First-principles data

Q: What does DFT-r2SCAN give for a Ga atom (with a share of the trapped electrons; neighbours O at 1.86, 1.92 and 1.99 Å; nearest metal In at 2.73 Å; 1.74 Å from the defect) at an O vacancy holding one H (charge -1; as H on metal; the missing O was bonded to 2 In and 1 Ga; nearest metals Ga at 1.7 Å, In at 1.8 Å, In at 2.2 Å, Ga at 3.3 Å and Zn at 3.5 Å) in a-InGaZnO₄ (cooling rate 3 K/ps) (remark: a learned potential made the glass; it may ionize in a larger cell; metals trap two of the electrons, and in HSE06 such forms are almost never as stable as charge +1)?
A: The gain ΔNs in sphere-integrated s-state occupation, referenced to the same atom in the defect-free system is 0.13.